Computed values

- molybdenum disilicide (space group I4/mmm), molybdenum–silicon divacancy: RPBE (remark: the same calculation in r2SCAN missed its lab check on diffusion in compounds; uses lower magnetic states in which it wasn't relaxed; may not be converged with the cell's size) effective defect formation energy in the stoichiometric compound at 300 °C 3.65 eV
- the Ti adatom on Si-terminated C49 TiSi2(110), top atoms shifted to the lowest form found in the cut's own cell: GGA-PBEsol (remark: not checked against measurements; its lowest form is Si vacancy plus Ti on Si's site plus 2 × Si adatom; a lower form of the defect may exist; may include the magnetism of the slab's underside; uses lower magnetic states in which it wasn't relaxed; this form of the face wouldn't be stable in equilibrium) effective formation energy, measured from the perfectly stoichiometric bulk crystal at 300 °C 1.14 eV